DFT results

Task: estimate the r2SCAN+rVV10 result for the reaction Ga-O + H2 → Ga-H + H-O of one molecule with one Ga-O bond in Ga2O3 in the amorphous state (initial state with the molecule next to one typical site: 1.87 Å bond, target Ga with 4 O neighbors, leaving O with 3 Ga neighbors, angles to the bond 111° and 121°) (remark: a learned potential made the glass; other bonds change too).
Answer: Ga–O distance (attacked atom to leaving atom) 1.89 angstrom, Ga–H distance (attacked atom to the molecule's attacking atom) 2.80 angstrom, distance of the transferred hydrogen from the incoming molecule's attacking hydrogen 0.75 angstrom and distance between the leaving O and the transferred H 2.43 angstrom